Computed values

According to r2SCAN, Y2O3 (R-3c) (temperature: 300) has a four-phonon scattering rate of heat-carrying phonons normalized to their total rate at 300 K (Boltzmann equation, r2SCAN functional) of 3 % and a phonon mean free path at which the normalized cumulative κ_L reaches 0.5 (BTE with r2SCAN, T = 300 K) of 92.6 nm.